Task: estimate the ωB97X-D3(BJ) result for gaseous Mo(CO)2(PF3)⁺ (doublet, cation of: dicarbonyl(trifluorophosphine)molybdenum).
Answer: central atom–ligand distance d(Mo–C) 1.984 angstrom, interatomic distance d(Mo-P) 2.278 angstrom, θ(C–Mo–C) 95 ° and angle C-Mo-P 81 °